First-principles data

According to r²SCAN+rVV10, monoclinic (P21/c) ZrO2 with In on 12.5% of the cation sites and Nb on 12.5% of the cation sites (stress-free, one quasi-random Zr24In4Nb4O64 cell) has a mean Bader charge of In of 2.03 e, a mean Bader charge of Zr of 2.68 e, a mean Bader charge of Nb of 2.88 e and a mean Bader charge of O of -1.31 e. At the HSE06 on r²SCAN geometries level, a Ga atom (neighbours O at 1.82, 1.84 and 1.85 Å; nearest metal Ga at 2.75 Å; 1.92 Å from the defect) with the most spin in its sphere at an O vacancy holding one H (charge 0; as H on metal; the missing O was bonded to 3 Ga; nearest metals Ga at 1.6 Å, Ga at 1.9 Å, Ga at 2.1 Å, Ga at 3.6 Å and Ga at 3.6 Å) in amorphous Ga-Zn oxide (Ga:Zn = 2:1) (remark: not checked against measurements; a learned potential made the glass; this method's Ga and In couplings were 30 to 70% too small in two measured radicals; the isotropic part lacks core polarization; this form is never the stable one in HSE06) shows an isotropic ⁶⁹Ga hyperfine coupling of 1332 MHz, a principal ⁶⁹Ga hyperfine value (smallest in size) of 1269 MHz, a principal ⁶⁹Ga hyperfine value (middle in size) of 1270 MHz and a principal ⁶⁹Ga hyperfine value (largest in size) of 1457 MHz. According to r²SCAN with semicore states, an O atom (bonded to 2 Ga and 1 Zn at 1.86 to 2.00 Å) in amorphous InGaZnO4 (cooled at 3 K/ps) (defect-free, quenched sample 8) (remark: such values missed their lab check; a learned potential made the glass) has a quadrupole coupling C_Q of ¹⁷O of 5.29 MHz. According to B3LYP-D4/C-PCM, acid hydrolysis of the Si–N bond in the silicon nitride cluster model Si(NH2)2F-NHSiH3 by H3O⁺ in aqueous solution (explicit solvation by 6 further H2O, 1 mol dm⁻³ etchant, by an associative mechanism) (remark: this method missed its lab check; probably overstates the barrier, as another protonated group would leave first; ωB97M-V's Si-N barriers are far below those from measured etch rates) has a Gibbs energy rise at 25 °C (between the two points that set ωB97M-V's barrier) of 26.1 kJ/mol. At the transition-state theory on rev-vdW-DF2//r²SCAN+rVV10 level, isopropoxodimethylaluminium adsorbed on a full inhibitor layer of (dimethylamino)trimethylsilane (bound by SiMe3(NMe2) + H* → SiC3H9* + C2H7N; 2.8 per nm²) on a-SiO2 with a surface OH coverage of 4.1 per nm² (1.45 nm² surface unit cell, gas-phase pressure of 10 Pa) (remark: not checked against measurements; one patch of a glass that a learned potential made; the slab has a lower form; with estimated vibrations) shows a log10 of the equilibrium fractional coverage by the intact molecule, ignoring reactions (250 °C) of -9.3. At the r²SCAN+rVV10 level, the reaction [C2H3O2]* + WCl5 → Cl* + [C2H3O2]WCl4* at a full inhibitor layer of acetic acid (bound by AcOH → C2H3O2* + ½ H2; 5.6 per nm²) on bare TiN(100) (1.78 nm² cell) (remark: an unconfirmed saddle) shows a reacting W-O distance at the transition state of 2.08 Å, a reacting Cl-Ti distance at the transition state of 2.31 Å, a reacting W-Cl distance at the transition state of 3.15 Å and a reacting O-Ti distance at the transition state of 4.53 Å. According to rev-vdW-DF2, an ordered monolayer of the sulfonic acid C10H5F17O3S (R-SO3H → RSO3* + H*, R = 1H,1H,2H,2H-perfluorodecyl, H* on a surface anion) on bare (0001)-oriented α-Al2O3 substrate (packing density 3.41 molecules/nm², 2 per supercell) (remark: this kind of calculation missed its lab check) has a monolayer thickness (from the uncoated surface's top atom to the molecules', not counting H) of 14.2 Å. At the HSE06 level, Ca+W co-substituted ZrO2 with the tetragonal P42/nmc structure (cation-site fractions: 6.25% Ca, 6.25% W) (stress-free, Zr28Ca2W2O64 SQS supercell, one configuration) (remark: not checked against measurements; the tetragonal cell is distorted, and is tetragonal only on average) shows a shortest edge of the pseudocubic cell of 5.093 Å, a middle edge of the pseudocubic cell of 5.097 Å and a longest edge of the pseudocubic cell of 5.260 Å. At the ωB97M-V without VV10//ωB97X-D3(BJ) level, gaseous Al(CH2Ph)Cl2 (name: (benzyl)dichloroaluminium) shows a dipole moment of 2.01 D. According to RPBE//rev-vdW-DF2, the fragmentation of adsorbed Ru(CO)5 into Ru(CO)4 and CO adspecies on Al-terminated RuAl(100) (remark: the top lies below the separated reactants or products) has an activation barrier from the adsorbed reactant of -0.24 eV and an energy of the transition state relative to the gas-phase reactant of -0.65 eV. At the r²SCAN+rVV10//rev-vdW-DF2 level, CH2CHC bound to the Si-terminated (210) face of HfSi (unit cell with b < c < a) (remark: the same calculation in rev-vdW-DF2 missed its lab check) shows a formation energy (against CH4(g) and H2(g)) of 3.23 eV. According to ωB97M-V//r²SCAN+rVV10, an inhibitor layer of isopropanol (bound by iPrOH → C3H7O* + H*, opening a bond of the surface) on amorphous Si3N4 with 4.3 NH2 and 4.3 NH per nm² (1.16 nm² cell) (remark: r2SCAN+rVV10 missed its lab check on layers' densities and losses; one patch of a glass that a learned potential made; sensitive to the site; the slab has a lower form; this layer may not form) has a reaction energy per added molecule (from 0 to 0.9 per nm²) of -1.88 eV. According to r2SCAN, N at an interstitial site (N_i) in 4H-silicon carbide (4H polytype, charge +1, C1 but nearly Cs symmetry, local vibrational mode: the 2nd highest of 3, mostly of atoms other than the defect's N) (remark: may lie within the host's longitudinal optical band) has a harmonic wavenumber of 997 cm-1 and a harmonic wavenumber (¹³C in place of ¹²C at a C 1.32 Å from the defect's N) of 970 cm-1. According to r²SCAN on r²SCAN+rVV10 geometries, an O atom (in OH; bonded to H, and to 3 Co of the surface; one of 2 alike) of reacted H2O2 (split into 2 × OH (on Co)) on uncovered (0001) face of cobalt (surface coverage 1.19 nm⁻²) (remark: other products may be lower) has a Bader charge of O (ground state) of -1.26 e, a Bader charge of O (with the core hole, counting its charge) of -0.91 e and an adsorbate's gain of Bader electrons with the core hole (which overstates the charge transfer) of 0.48. According to transition-state theory on PBE0-D3(BJ), the gas-phase reaction SbH2(NMe2) → SbH + HNMe2 (remark: not checked against measurements; the products need a change of spin) has a log10 of the high-pressure rate constant in s⁻¹ (200 °C) of -4.5, a log10 of the high-pressure rate constant in s⁻¹ (300 °C) of -1.4 and a log10 of the high-pressure rate constant in s⁻¹ (400 °C) of 0.8. At the HSE06-D3//r²SCAN+rVV10 level, HI adsorbed on hydroxylated monoclinic HfO2(-111), with 2.3 terminal OH and 2.3 bridging OH per nm² (coverage 0.76 per nm², reacted: split into I (on Hf) and H (on O), 1 I-H bond opened) (remark: not checked against measurements; other products may be lower) shows a reactive adsorption energy from the gas (negative if exothermic) of -1.84 eV. According to r²SCAN+rVV10, the reaction GeH3* → GeH2* + H* (decomposition of an adsorbed fragment; the group's H moves to a surface Si atom that is three or more bonds from its site, and its Ge atom bonds to a surface Si atom that is two bonds from its site) at the two atoms of one dimer (Si-GeH3 and Si-H) on Si(001)-2×1 surface with a single subsurface P atom beneath the reactive site, otherwise clean (2.36 nm² simulation cell) (remark: a bare dimer is flat rather than buckled in some state; its electronic state is in doubt) has a zero-point correction to the activation barrier of -0.10 eV. At the TASK level, an O vacancy near the interface of amorphous Al2O3 on amorphous InGaZnO4 (2.0 Å into the amorphous Al2O3 from interface 2) (remark: one site in one model; a metastable level in HSE06; the same calculation in HSE06 missed its lab check) shows a transition level above valence band of amorphous InGaZnO4 (+1/0) of 2.27 eV. At the PBEsol level, wz-AlN containing Mg and Zr at overall cation-site fractions of 12.5% and 12.5%, with the dopants arranged in unbroken columns along [0001] (single-domain configuration, supercell of Al36Mg6Zr6N48, σij = 0 for all components) (remark: not checked against measurements) shows an elastic constant C11 of 312 GPa, an elastic constant C12 of 141 GPa, an elastic constant C13 of 114 GPa, an elastic constant C33 of 265 GPa and an elastic constant C44 of 98 GPa. According to r²SCAN ΔSCF, a F–Sb defect pair (F_i–Sb_Si) in diamond cubic silicon (charge 0, atom: Sb with 4 Si at 2.56 to 2.71 Å, part of the defect) (remark: such values missed their lab check, which had only other elements; one k-point can split like atoms by about 0.3 eV) has a core-level Sb 3d binding-energy shift (relative to Sb on Si's site at charge +1) of -0.68 eV, an initial-state part of the Sb 3d shift (relative to Sb on Si's site at charge +1) of -0.68 eV and a final-state (screening) part of the Sb 3d shift (relative to Sb on Si's site at charge +1) of 0.00 eV. According to RPBE on rescaled rev-vdW-DF2 geometries, Si_Ni in NiSi2(111) (Si termination, depth 0.7 Å) (remark: the same calculation in rev-vdW-DF2 missed its lab check on pure metals) has a substitution energy (Si taken from solid Si, Ni returned to ferromagnetic solid Ni) of 2.15 eV and a segregation energy (from the like site 3.8 Å deep, negative if this site is favored) of -0.67 eV. According to B2GP-PLYP-D3(BJ)//ωB97X-D3(BJ), the gas-phase dissociative ionization e⁻ + GeMe2Cl2 → GeMeCl2 + CH3⁺ + 2 e⁻ (remark: not checked against measurements) has a thermochemical threshold energy at 0 K of 13.12 eV. According to RPBE ΔSCF on r²SCAN+rVV10 geometries, a C atom (bonded to H and 2 C; one of 4 alike) of intact adsorbed MgCp2 on uncovered (111) face of iridium (surface coverage 0.98 nm⁻²) (remark: not checked against measurements; partly dissociated, with a bond stretched by over 18%) has a core-level C 1s binding-energy shift (relative to C bonded to H, 2 C and Mg in gaseous MgCp2, after adding the adsorbate-free surface's work function) of -0.73 eV. According to r2SCAN, interstitial hydrogen near the Si(001)/SiO2 interface (model 2) (d = 5.3 Å from interface 1 into a-SiO2, bonding: 1 O (q = +1), 1 Si (q = -1)) (remark: one site in one model; one charge is only metastable; the same calculation in HSE06 missed its lab check) has a transition level above valence band of Si (+1/0) of 1.06 eV. At the RPBE//r²SCAN+rVV10 level, the reaction H2O(g) → O(surface) + H2(g) on initially bare Ru(10-10), after adsorbing 17.4 O per nm² (0.92 nm² cell) (remark: r2SCAN+rVV10 missed its lab check; a rebuilt layer, which a real surface needn't reach; r2SCAN+rVV10's magnetism here may be an artefact) shows a mean reaction energy (from zero up to this coverage) of 0.78 eV. According to optB88-vdW//rev-vdW-DF2, the pentamolybdenum trisilicide (110) surface (I4/mcm) (outer planes as cut: Mo2/Si/Mo2/Mo2Si2 at depths of 0.0/0.1/1.0/2.4 Å, axes: 9.7 × 9.7 × 4.9 Å) (remark: not checked against measurements) has a work function of 4.69 eV. At the LC-ωPBE-D3(BJ)/SMD//B3LYP-D4 with no outer waters level, the aqueous equilibrium [Co(NH3)(H2O)5]²⁺ + NH3 ⇌ [Co(NH3)2(H2O)4]²⁺ + H2O (remark: the same calculation in ωB97M-V/SMD missed its lab check; the method's mean absolute error on like measurements is 8.8 log units) shows a log10 of the binding constant at 25 °C of 4.8. According to RPBE, interstitial C at the coincidence interface of tetragonal MoSi2(110) with N-terminated WC-type TaN(0001) (one solute atom per 0.71 nm², matched at 4:9 surface cells, rotated by 0.1°, TaN strained by 2.8% and 2.5%) (remark: not checked against measurements; an idealized interface, with no sites tried inside the TaN) has a segregation energy from an interstitial site in bulk MoSi2 (negative if bound) (most stable site) of -3.44 eV. At the ωB97M-V/SMD//B3LYP-D4 level, the intermediate in the aqueous cleavage of the Si-Si bond of SiH-Si across the dimer of a nine-atom cage cut from Si(100) and capped with H (a cluster model of silicon) by HF (3 further explicit waters, etchant at 1 mol/L, direct path with no adduct; at this point: with the bond broken and a new group on the center) shows an intrinsic atomic orbital charge on the central Si of 0.72 e, an intrinsic atomic orbital charge on the leaving Si of -0.37 e and a Si-F Wiberg bond order (new bond) of 0.58. At the r2SCAN level, LaMg2Ni (Cmcm) (r2SCAN cell and atomic positions, with b > c > a) shows a product ρλ of resistivity and mean free path (constant mean free path, along a) of 13.0 ×10⁻¹⁶ Ω m², a product ρλ of resistivity and mean free path (constant mean free path, along b) of 35.2 ×10⁻¹⁶ Ω m², a product ρλ of resistivity and mean free path (constant mean free path, along c) of 21.3 ×10⁻¹⁶ Ω m² and a product ρλ of resistivity and mean free path (constant mean free path, from the conductivity's mean over directions) of 19.7 ×10⁻¹⁶ Ω m². At the B2GP-PLYP-D3(BJ)//ωB97X-D3(BJ) level, the gas-phase dissociation SnH2(vinyl) → SnH(vinyl) + H (remark: not checked against measurements) shows a bond dissociation energy at 0 K of 1.81 eV. At the ωB97M-V//ωB97X-D3(BJ) level, the gas-phase ion-pair formation e⁻ + ZrCl(NMe2)2 → Zr(NMe2)2⁺ + Cl⁻ + e⁻ (remark: not checked against measurements) shows a thermochemical threshold energy at 0 K of 7.35 eV.